HoNd₂K₃O₆ (space group C2/m) by DFT (r2SCAN) => effective electron mass at 6° to the [101] direction 0.68 mₑ, conduction-band effective mass along b 0.72 mₑ, effective electron mass at 9° to the [101̄] direction 0.76 mₑ
cesium triborate (CsB₃O₅) (space group P2₁2₁2₁) by DFT (r2SCAN) => effective mass of electrons along the crystallographic c axis 0.52 mₑ, conduction-band effective mass along b 0.56 mₑ, electron effective mass along [100] 0.60 mₑ
KTeOF₃ (space group P2₁) by DFT (r2SCAN) => conduction-band effective mass along b 1.2 mₑ, effective mass of electrons along the crystallographic c axis 5.9 mₑ
antimony oxysulfide (Sb₂OS₂) (space group P4/nmm) by r2SCAN+rVV10 => me* (∥ ab) 0.16 mₑ, effective mass of electrons along the crystallographic c axis 4.9 mₑ
VLi₃Cl₆ (space group C2) by r2SCAN+U => conduction-band effective mass along b 11 mₑ, effective electron mass at 7° to the [101] direction 12 mₑ, effective electron mass at 7° to the [101̄] direction 13 mₑ
LiVSeS (space group P-3m1) by DFT (r2SCAN) => me* (∥ ab) 1.6 mₑ
C₂₈H₈F₁₀S₄ (space group P1̄) by r2SCAN+rVV10 => me* (18° from [001]) 0.52 mₑ, electron mass in a direction 6° away from the perpendicular to the b–c plane 2.8 mₑ, electron effective mass me* (18° off the b-axis) 9.2 mₑ
TiCs₃F₆ (space group Immm) by r2SCAN+U => electron effective mass along [100] 6.4 mₑ, conduction-band effective mass along b 6.6 mₑ, effective mass of electrons along the crystallographic c axis 27 mₑ
Sn₂TlCs₂Br₇ (space group I4/mmm) by r2SCAN+rVV10 => me* (∥ ab) 0.18 mₑ, effective mass of electrons along the crystallographic c axis 10 mₑ
La2SiO5 (space group C2/c) by DFT (r2SCAN) => effective mass of electrons at an angle of 3° to the normal of the ab plane 0.71 mₑ, electron effective mass at 3° from the a axis 0.97 mₑ, conduction-band effective mass along b 1.0 mₑ
RuHgBr₂F₄ (space group C2/m) by r2SCAN+rVV10 => conduction-band effective mass along b 12 mₑ
SnRb₂Sb₂Se₆ (space group P3̄) by r2SCAN+rVV10 => me* (∥ ab) 0.45 mₑ, effective mass of electrons along the crystallographic c axis 0.79 mₑ
Ca₂SeBr₂ (space group P3̄m1) by r2SCAN+rVV10 => me* (∥ ab) 0.52 mₑ, effective mass of electrons along the crystallographic c axis 1.1 mₑ
C₁₂H₈Br₂MnN₄ (space group Pnnm) by r2SCAN+rVV10 => effective mass of electrons along the crystallographic c axis 1.6 mₑ, electron effective mass along [100] 6.7 mₑ, conduction-band effective mass along b 31 mₑ
Li4TaNb3O12 (space group R3) by DFT (r2SCAN) => me* (∥ ab) 2.9 mₑ, effective mass of electrons along the crystallographic c axis 1.5 mₑ
CsAc(CO3)2 (space group C2/c) by DFT (r2SCAN) => electron mass in a direction 2° away from the perpendicular to the b–c plane 0.88 mₑ, conduction-band effective mass along b 1.5 mₑ, me* (2° from [001]) 3.2 mₑ